DFT results

compound; case; functional; energy relative to the unstrained cell [meV/atom]; mean in-plane stress, positive in tension [GPa]
CuPt-ordered In0.5Ga0.5Sb; biaxially strained by +1.5% in the (0001) plane; WC; 4.207; 1.343